- TaN adsorbed on N-terminated ε-TaN(10-11): rev-vdW-DF2 shortest adsorbate-to-substrate Ta–N bond distance 2.12 Å, shortest adsorbate-surface Ta-Ta bond length 2.66 Å, shortest adsorbate-to-substrate N–Ta bond distance 2.07 Å, Ta-N bond length of the adsorbed species 1.90 Å